Calculated properties

| crystal | case | theory | remark | O 1s core-level binding energy (CLBE, from the surface's pre-adsorption vacuum level, aligned to one measured peak) [eV] | O 1s binding energy shift relative to the substrate peak [eV] |
|---|---|---|---|---|---|
| hydroxylated wurtzite ZnO(10-10), with 3.0 terminal OH, 3.0 bridging OH and 3.0 H2O per nm² | surface O atom (bonded to H and Zn, and to Zn of the adsorbate; accepting an H bond from O; 0.1 Å above the adsorbate-free surface's top heavy atom) beside the adsorbed product of the step O-H* + ZnEt2 → O-ZnEt* + C2H6, coverage 0.75 per nm² | PBEsol ΔSCF on r²SCAN+rVV10 geometries | its lab check passed, but had no case like this; the product may have lower forms | 536.86 | 1.81 |